{"compound": "S-substituted monoclinic HfO2(-111) (0.8 S/nm² on O sites, starting from the bare surface)", "system": "recoil ejection of Hf from the surface, kick along the outward normal to the Hf atom, which has 5 Hf-O and 1 Hf-S bonds to the surface and lies 1.13 Å below the highest atom, 1.31 nm² cell at 0 K, one trajectory after a recoil of 17.93 eV, the departing fragment being the kicked atoms with any ligands that hung on them, less any that have broken away", "method": "r2SCAN molecular dynamics", "restoring force on the departing fragment at 129.43 fs [eV/Å]": 0.71, "restoring force on the departing fragment at 170.8 fs [eV/Å]": 2.34, "restoring force on the departing fragment at 231.33 fs [eV/Å]": -1.89, "restoring force on the departing fragment at 284.56 fs [eV/Å]": -2.28}